Calculated properties

Within GGA-PBEsol, RbO (space group Cmce) is found to have a theoretical electronic band gap of 2.13 eV.

Within HSE12s, Ni8N (space group Fm-3m) is found to have a net spin moment of 0.76 μ_B/atom.

CsNaZn2AsP (space group Pm) (2 + 2 superlattice) was studied in mTASK, where its hole conductivity effective mass (directional harmonic mean) equals 0.496 mₑ.

Within HSE06, LaCePt8 (space group P4/mmm) (1 + 1 superlattice) is found to have a formation energy of -0.65 eV/atom.

YLuNb2O8 (space group P-1) (2 + 2 superlattice) was studied in GGA-PBEsol, where its hole conductivity effective mass (directional harmonic mean) equals 1.761 mₑ.

YLuGe2 (space group Pmma) (1 + 1 superlattice) was studied in N12, where its formation energy equals -0.92 eV/atom.

A two-dimensional structure of TaS2 (two layers, parallel, S over S) was studied in r²SCAN+D3(BJ), where its work function Φ equals 6.07 eV.

Within N12, LiAuP2 (space group Cc) (remark: doubtful: it includes the strain energy of another functional's geometry) is found to have a formation energy of -0.28 eV/atom.

Within r²SCAN, MoTeSeF (space group P2/m) (1 + 1 superlattice) (remark: doubtful: the cells may differ in a second way, such as a distortion that only some of them made, so their differences needn't come from the stated change) is found to have a D_calc of 7.264 g/cc, a mean distance to the closest neighbouring atom of 2.531 Å, a mean nearest-neighbour distance of Te of 2.471 Å and a mean nearest-neighbour distance of Se of 2.531 Å.

HfZr6In (space group P-6m2) was studied in GGA-PBEsol, where its DOS within ~0.4 eV of EF equals 0.995 states/eV per atom.

Within GGA-PBEsol, LaZrMn4 (space group F-43m) (1 + 1 superlattice) is found to have a D_calc of 8.204 g/cc, a mean distance to the closest neighbouring atom of 2.657 Å, a lattice parameter along the a axis of 7.141 Å, a mean nearest-neighbour (NN) distance of zirconium for a coordination number of 16 of 2.992 Å and a mean nearest-neighbour (NN) distance of lanthanum for a coordination number of 16 of 2.995 Å.

Ba2PtAu (space group R3m) was studied in PET-OMat-S (machine-learned potential), where its G_Hill equals 7.16 GPa, its Young's modulus (Voigt–Reuss–Hill average) equals 18.40 GPa, its C11 equals 53.61 GPa, its C12 equals 32.62 GPa, its C13 equals 0.69 GPa and its C33 equals 9.60 GPa.

Within r²SCAN, Ba2Ca2SeSTe2 (space group Pm) (1 + 1 superlattice) (remark: doubtful) is found to have a conduction-band effective mass of 0.40 mₑ.

NbS2H (space group R3m) was studied in SevenNet-0+D3(BJ) (machine-learned potential), where its formation energy equals -0.93 eV/atom.

Within BEEF-vdW, Ti4AlGaO2 (space group P-6m2) (1 + 1 superlattice) is found to have a formation energy of -1.47 eV/atom.

Within GGA-PBEsol, Pd2NiPtSi2 (space group P2_1/m) (4 + 4 superlattice) is found to have a formation energy of -0.70 eV/atom.

Within PET-OMat-S (machine-learned potential), LaZnGa2Ge (space group I4mm) is found to have a formation energy of -0.46 eV/atom.

ZnCoPd6 (space group P-6m2) (1 + 1 superlattice) was studied in PBEsol+DMFT, where its maximum long-time d-shell magnetic moment in the paramagnetic phase equals 1.874 μB and its largest unscreened (instantaneous) d-shell local moment equals 1.995 μB.

Within MS-PBEl, TaMoC2 (space group P-6m2) (1 + 1 superlattice) (remark: doubtful: it includes the strain energy of another functional's geometry) is found to have a formation energy of -0.13 eV/atom.

LaPd2SbAs (space group P4/nmm) was studied in HSE06, where its DOS within ~0.4 eV of EF equals 0.273 states/eV per atom.

Within r²SCAN, AgPtB (space group P-3m1) (4 + 4 superlattice) is found to have a cell volume per atom of 13.4 Å3/atom.

Mo2B3 (space group Cmcm) was studied in MACE-MPA-0 (machine-learned potential), where its formation energy equals -0.40 eV/atom.

Ti4Cu3Ni3 (space group Cmmm) (1 + 1 superlattice) was studied in GGA-PBEsol, where its formation energy equals -0.26 eV/atom.

Sc6BC (space group P2/c) (2 + 2 superlattice) was studied in GGA-PBEsol, where its DOS within ~0.4 eV of EF equals 1.315 states/eV per atom.